GGA-PBEsol gives tetragonal Zn2SiSe4 in I-42d, No. 122 a harmonic average of the effective mass of holes over crystal directions of 1.066 mₑ. B3PW91 predicts that trigonal Na2CdSTe in P3m1, No. 156 has a volume per atom of 27.0 Å³/atom.